Simulation summary

drift-diffusion with the PBEsol/HSE06 barrier gives TiN/2.1 nm HfO2/0.7 nm SiO2 (cap plane: 1 Al + 2 Zr, O-plane vacancies: 3, contact-plane vacancies: 4) a Vth of 0.306 V and a channel charge density of 5.60 10¹²/cm².
DD-r2SCANH with spin-orbit coupling gives RbAlO2 (I-42d) a calculated bandgap energy of 7.82 eV.
r²SCAN predicts that ScPtIn (P-62m) has a ΔEf of -1.03 eV atom⁻¹.
PBE gives the F–Si(O)(O)–S–Si–OH dimer under −0.5% strain a strain and steric energy penalty of 0.69 eV per dimer and an ionization energy (IE) of 5.19 eV.